## [NbF$_5$(H$_2$O)$_2$](aq), pentagonal bipyramidal, S = 0
B3LYP-D4/C-PCM with no outer waters results
length of the shortest Nb–F bond: 1.904 Å
maximum Nb–F bond length: 1.936 Å
Nb–OH2 bond length: 2.226 Å